Calculations on a zinc atom occupying a gallium lattice site in wurtzite GaN (charge state -1) with r2SCAN yield a Zn displacement from the ideal lattice site of 0.01 angstrom.